Calculations on CH3CHCH2* on Si-terminated TiSi2(021) (C49 phase, cell with a < c < b) with detailed balance with unit sticking on optB88-vdW//rev-vdW-DF2 (remark: the same calculation in rev-vdW-DF2 missed its lab check on binding energies) yield a desorption rate constant at 200 °C, log10(k/s⁻¹) of 6.7, a desorption rate constant at 300 °C, log10(k/s⁻¹) of 8.6 and a desorption rate constant at 400 °C, log10(k/s⁻¹) of 9.9.
Calculations on CH3CH2CH2CH3 adsorbed on Rh(111) with detailed balance with unit sticking on r²SCAN+rVV10//rev-vdW-DF2 (remark: the same calculation in rev-vdW-DF2 missed its lab check on binding energies; the slab's lower magnetic state isn't used) yield a desorption rate constant at 200 °C, log10(k/s⁻¹) of 7.8, a desorption rate constant at 300 °C, log10(k/s⁻¹) of 9.1 and a desorption rate constant at 400 °C, log10(k/s⁻¹) of 10.0.
Calculations on surface-bound NH3 on (210)-oriented TiSi (silicon termination, axial lengths b < c < a) with detailed balance with unit sticking on optB88-vdW//rev-vdW-DF2 (remark: the same calculation in rev-vdW-DF2 missed its lab check on binding energies) yield a desorption rate constant at 200 °C, log10(k/s⁻¹) of 3.4, a desorption rate constant at 300 °C, log10(k/s⁻¹) of 5.4 and a desorption rate constant at 400 °C, log10(k/s⁻¹) of 6.8.
With detailed balance with unit sticking on rev-vdW-DF2, we obtain for Ir(acac)(CO)2 adsorbed on Si-terminated IrSi(011) (axes b < a < c) (acac: acetylacetonate) (remark: this method missed its lab check on binding energies) a desorption rate constant at 200 °C, log10(k/s⁻¹) of -10.1, a desorption rate constant at 300 °C, log10(k/s⁻¹) of -5.1 and a desorption rate constant at 400 °C, log10(k/s⁻¹) of -1.5.
Calculations on adsorbed CH4 on Al/Ni-terminated NiAl(110) with detailed balance with unit sticking on optB88-vdW//rev-vdW-DF2 (remark: the same calculation in rev-vdW-DF2 missed its lab check on binding energies) yield a desorption rate constant at 200 °C, log10(k/s⁻¹) of 11.3, a desorption rate constant at 300 °C, log10(k/s⁻¹) of 11.4 and a desorption rate constant at 400 °C, log10(k/s⁻¹) of 11.4.
Calculations on BH2I on Mo(321) with detailed balance with unit sticking on rev-vdW-DF2 (remark: this method missed its lab check on binding energies) yield a desorption rate constant at 200 °C, log10(k/s⁻¹) of -18.4, a desorption rate constant at 300 °C, log10(k/s⁻¹) of -12.3 and a desorption rate constant at 400 °C, log10(k/s⁻¹) of -8.0.
With detailed balance with unit sticking on rev-vdW-DF2, we obtain for SiH2(CH3)2 on Cu(111) (remark: this method missed its lab check on binding energies) a desorption rate constant at 200 °C, log10(k/s⁻¹) of 10.8, a desorption rate constant at 300 °C, log10(k/s⁻¹) of 11.6 and a desorption rate constant at 400 °C, log10(k/s⁻¹) of 12.2.
With detailed balance with unit sticking on rev-vdW-DF2, we obtain for cyclo[CH(SiI3)CHCHCHCH] adsorbed on Si-terminated hexagonal MoSi2(10-11) (remark: this method missed its lab check on binding energies) a desorption rate constant at 200 °C, log10(k/s⁻¹) of 3.1, a desorption rate constant at 300 °C, log10(k/s⁻¹) of 6.0 and a desorption rate constant at 400 °C, log10(k/s⁻¹) of 8.0.
With detailed balance with unit sticking on rev-vdW-DF2, we obtain for Sc(Me-amd)Cp2 adsorbed on Al/Sc-terminated Al3Sc(111) (Me-amd: N,N'-dimethylacetamidinate) (remark: this method missed its lab check on binding energies) a desorption rate constant at 200 °C, log10(k/s⁻¹) of 6.7, a desorption rate constant at 300 °C, log10(k/s⁻¹) of 8.8 and a desorption rate constant at 400 °C, log10(k/s⁻¹) of 10.3.
Calculations on Al(CH3)2Br adsorbate on Al3Ta(110), Al-terminated with detailed balance with unit sticking on rev-vdW-DF2 (remark: this method missed its lab check on binding energies) yield a desorption rate constant at 200 °C, log10(k/s⁻¹) of 2.2, a desorption rate constant at 300 °C, log10(k/s⁻¹) of 4.9 and a desorption rate constant at 400 °C, log10(k/s⁻¹) of 6.8.
Calculations on adsorbed SiF2 on Co/Si-terminated CoSi2(110) with detailed balance with unit sticking on r²SCAN+rVV10//rev-vdW-DF2 (remark: the same calculation in rev-vdW-DF2 missed its lab check on binding energies) yield a desorption rate constant at 200 °C, log10(k/s⁻¹) of -8.4, a desorption rate constant at 300 °C, log10(k/s⁻¹) of -4.1 and a desorption rate constant at 400 °C, log10(k/s⁻¹) of -1.1.
Calculations on NHNH on Ru(10-11) with detailed balance with unit sticking on r²SCAN+rVV10//rev-vdW-DF2 (remark: the same calculation in rev-vdW-DF2 missed its lab check on binding energies) yield a desorption rate constant at 200 °C, log10(k/s⁻¹) of -20.6, a desorption rate constant at 300 °C, log10(k/s⁻¹) of -13.9 and a desorption rate constant at 400 °C, log10(k/s⁻¹) of -9.3.
With detailed balance with unit sticking on optB88-vdW//rev-vdW-DF2, we obtain for CHCOH adsorbed on Co(0001) (remark: the same calculation in rev-vdW-DF2 missed its lab check on binding energies) a desorption rate constant at 200 °C, log10(k/s⁻¹) of -15.2, a desorption rate constant at 300 °C, log10(k/s⁻¹) of -9.5 and a desorption rate constant at 400 °C, log10(k/s⁻¹) of -5.4.
Calculations on adsorbed CH3C(CH2)NH2 on Ni/Si-terminated NiSi(111) with detailed balance with unit sticking on optB88-vdW//rev-vdW-DF2 (remark: the same calculation in rev-vdW-DF2 missed its lab check on binding energies) yield a desorption rate constant at 200 °C, log10(k/s⁻¹) of -4.1, a desorption rate constant at 300 °C, log10(k/s⁻¹) of -0.1 and a desorption rate constant at 400 °C, log10(k/s⁻¹) of 2.8.
Calculations on CH3 adsorbed on N/Ti-terminated TiN(100) with detailed balance with unit sticking on r²SCAN+rVV10//rev-vdW-DF2 (remark: the same calculation in rev-vdW-DF2 missed its lab check on binding energies) yield a desorption rate constant at 200 °C, log10(k/s⁻¹) of -3.3, a desorption rate constant at 300 °C, log10(k/s⁻¹) of -0.1 and a desorption rate constant at 400 °C, log10(k/s⁻¹) of 2.2.
Calculations on SiF2 adsorbed on Si-terminated Mo5Si3(110) with detailed balance with unit sticking on rev-vdW-DF2 (remark: this method missed its lab check on binding energies) yield a desorption rate constant at 200 °C, log10(k/s⁻¹) of -6.0, a desorption rate constant at 300 °C, log10(k/s⁻¹) of -2.1 and a desorption rate constant at 400 °C, log10(k/s⁻¹) of 0.7.
With detailed balance with unit sticking on r²SCAN+rVV10//rev-vdW-DF2, we obtain for IrF4 on Ir(111) (remark: the same calculation in rev-vdW-DF2 missed its lab check on binding energies) a desorption rate constant at 200 °C, log10(k/s⁻¹) of -13.9, a desorption rate constant at 300 °C, log10(k/s⁻¹) of -8.6 and a desorption rate constant at 400 °C, log10(k/s⁻¹) of -4.8.
Calculations on surface-bound Br atom on Si-terminated TaSi2(10-12) with detailed balance with unit sticking on optB88-vdW//rev-vdW-DF2 (remark: the same calculation in rev-vdW-DF2 missed its lab check on binding energies) yield a desorption rate constant at 200 °C, log10(k/s⁻¹) of -18.6, a desorption rate constant at 300 °C, log10(k/s⁻¹) of -12.9 and a desorption rate constant at 400 °C, log10(k/s⁻¹) of -8.9.
Calculations on Ru(tmm)(CO)3 adsorbed on Ru/Si-terminated CsCl-type RuSi(110) (tmm: trimethylenemethane) with detailed balance with unit sticking on optB88-vdW//rev-vdW-DF2 (remark: the same calculation in rev-vdW-DF2 missed its lab check on binding energies) yield a desorption rate constant at 200 °C, log10(k/s⁻¹) of 11.2, a desorption rate constant at 300 °C, log10(k/s⁻¹) of 12.1 and a desorption rate constant at 400 °C, log10(k/s⁻¹) of 12.7.
With detailed balance with unit sticking on optB88-vdW//rev-vdW-DF2, we obtain for CH2CCH2 adsorbed on Si-terminated NiSi2(111) (remark: the same calculation in rev-vdW-DF2 missed its lab check on binding energies) a desorption rate constant at 200 °C, log10(k/s⁻¹) of -2.1, a desorption rate constant at 300 °C, log10(k/s⁻¹) of 1.4 and a desorption rate constant at 400 °C, log10(k/s⁻¹) of 3.9.
With detailed balance with unit sticking on rev-vdW-DF2, we obtain for SiH3Cl adsorbate on NbSi2(10-12), Si-terminated (remark: this method missed its lab check on binding energies; some starts fell apart, so it may be short-lived) a desorption rate constant at 200 °C, log10(k/s⁻¹) of 6.2, a desorption rate constant at 300 °C, log10(k/s⁻¹) of 8.0 and a desorption rate constant at 400 °C, log10(k/s⁻¹) of 9.2.
With detailed balance with unit sticking on RPBE//rev-vdW-DF2, we obtain for adsorbed AlCl3 on Al/Rh-terminated RhAl(110) (remark: the same calculation in rev-vdW-DF2 missed its lab check on binding energies) a desorption rate constant at 200 °C, log10(k/s⁻¹) of 7.1, a desorption rate constant at 300 °C, log10(k/s⁻¹) of 8.7 and a desorption rate constant at 400 °C, log10(k/s⁻¹) of 9.7.
With detailed balance with unit sticking on r²SCAN+rVV10//rev-vdW-DF2, we obtain for C2H4 adsorbed on RhSi(011) (MnP type, b < a < c setting) with Si termination (remark: the same calculation in rev-vdW-DF2 missed its lab check on binding energies) a desorption rate constant at 200 °C, log10(k/s⁻¹) of 5.0, a desorption rate constant at 300 °C, log10(k/s⁻¹) of 7.1 and a desorption rate constant at 400 °C, log10(k/s⁻¹) of 8.5.
Calculations on adsorbed AlH2(CH2CHCH2) on Al/Ir-terminated IrAl(110) with detailed balance with unit sticking on r²SCAN+rVV10//rev-vdW-DF2 (remark: the same calculation in rev-vdW-DF2 missed its lab check on binding energies; a bond is so stretched that an adsorbate may be little more than its pieces) yield a desorption rate constant at 200 °C, log10(k/s⁻¹) of -27.3, a desorption rate constant at 300 °C, log10(k/s⁻¹) of -19.6 and a desorption rate constant at 400 °C, log10(k/s⁻¹) of -14.2.